Pb3TeO4I2 (C2), neutral I-on-Pb antisite (site 2 of 3), 30-atom cell, from the pure elements by LDA (remark: doubtful: it includes the strain energy of another functional's geometry) -> formation energy E_f 2.8 eV
Ge2SnF8, neutral Sn antisite on the Ge site (Sn_Ge) in a sheet, 33-atom cell, chemical potentials of the pure elements by SevenNet-l3i5 (machine-learned potential) -> formation energy E_f -0.7 eV
RuCoCu2Al6 (P3m1, trigonal), neutral H at an interstitial site (H_i), 30-atom cell, chemical potentials of the pure elements by OFR2 (remark: doubtful: it includes the strain energy of another functional's geometry) -> formation energy E_f 0.0 eV
Pd3Au (I4/mmm, tetragonal), neutral vacant Pd site (Va_Pd) (site 1 of 2), gold-rich, 32 atoms/cell by HSE06 (remark: doubtful: it includes the strain energy of another functional's geometry) -> formation energy E_f 1.0 eV
YCu3P2 (P-1), neutral Y vacancy, 24-atom cell, from the pure elements by HSE06 (remark: doubtful: it includes the strain energy of another functional's geometry) -> formation energy E_f 3.1 eV
Ca4RhPd3 (P4/mmm, tetragonal), neutral Rh antisite on the Pd site (Rh_Pd) (site 1 of 3), 32-atom cell, chemical potentials of the pure elements by rev-vdW-DF2 (remark: doubtful: it includes the strain energy of another functional's geometry) -> formation energy E_f 1.1 eV
SiGe (P-6m2, hexagonal), neutral vacant Ge site (Va_Ge) (site 2 of 3), germanium-rich, 36 atoms/cell by PBEsol -> formation energy E_f 3.1 eV
Ir3In7 (Im-3m, cubic), neutral Ir antisite on the In site (Ir_In) (7-fold site), iridium-rich, 40 atoms/cell by AM05 (remark: doubtful: it includes the strain energy of another functional's geometry) -> formation energy E_f 1.2 eV
HfSn2SiO8 (Immm), neutral Hf-on-Sn antisite, 24-atom cell, from the pure elements by LDA (remark: doubtful: it includes the strain energy of another functional's geometry) -> formation energy E_f -5.2 eV
HgZn4S2Te3 (Cm, monoclinic), neutral S antisite on the Te site (S_Te) (next to 1 Hg and 3 Zn), 30-atom cell, chemical potentials of the pure elements by PBEsol -> formation energy E_f -0.6 eV
GeP, neutral vacant P site (Va_P) in a sheet, phosphorus-rich, 48 atoms/cell by MACE-MPA-0 (machine-learned potential) -> formation energy E_f 0.9 eV
Ru2Cl5I (Amm2, orthorhombic), neutral Xe at an interstitial site (Xe_i), 32-atom cell, chemical potentials of the pure elements by HSE06 (remark: doubtful: it includes the strain energy of another functional's geometry) -> formation energy E_f 2.8 eV
Ca5In (P4/mmm, tetragonal), neutral interstitial In (In_i), calcium-rich, 24 atoms/cell by PBEsol -> formation energy E_f 1.3 eV
ScPd7P2 (I4/mmm), neutral P vacancy, 30-atom cell, from the pure elements by PBEsol -> formation energy E_f 2.1 eV
La2Au3Zn4Ga (P-4m2, tetragonal), neutral vacant Au site (Va_Au) (4-fold site), 30-atom cell, chemical potentials of the pure elements by HSE06 (remark: doubtful: it includes the strain energy of another functional's geometry) -> formation energy E_f 1.1 eV
Ti2Pt9Zn (P4/mmm, tetragonal), neutral vacant Ti site (Va_Ti), 24-atom cell, chemical potentials of the pure elements by r²SCAN+D3(BJ)-ATM -> formation energy E_f 4.7 eV
Au3In5Sn (P3m1, trigonal), neutral Au antisite on the In site (Au_In) (site 1 of 5), 36-atom cell, chemical potentials of the pure elements by r2SCAN -> formation energy E_f 0.4 eV
Fe14ZnGe (Cmmm, orthorhombic), neutral vacant Fe site (Va_Fe) (site 6 of 6), 32-atom cell, chemical potentials of the pure elements by r2SCAN -> formation energy E_f 1.8 eV
HfZr3N2 (P-3m1, trigonal), neutral vacant N site (Va_N) (next to 6 Zr), 36-atom cell, chemical potentials of the pure elements by PBEsol -> formation energy E_f 4.1 eV
BiSF (Pnma, orthorhombic), neutral vacant F site (Va_F), 24-atom cell, chemical potentials of the pure elements by LDA (remark: doubtful: it includes the strain energy of another functional's geometry) -> formation energy E_f 4.3 eV
Nb2BGe (P63/mmc), neutral Nb vacancy, 32-atom cell, from the pure elements by SCAN (remark: doubtful: it includes the strain energy of another functional's geometry) -> formation energy E_f 4.7 eV
Pd4CuGaAs (P4/mmm, tetragonal), neutral vacant Ga site (Va_Ga), 28-atom cell, chemical potentials of the pure elements by PET-MAD-S 1.6 (machine-learned potential) -> formation energy E_f 2.5 eV
SrSnO3 (C222_1, orthorhombic), neutral interstitial O (O_i), 40-atom cell, chemical potentials of the pure elements by PBEsol -> formation energy E_f 0.1 eV
ZrBi (P2_13, cubic), neutral vacant Zr site (Va_Zr), zirconium-rich, 32 atoms/cell by r2SCAN -> formation energy E_f 1.9 eV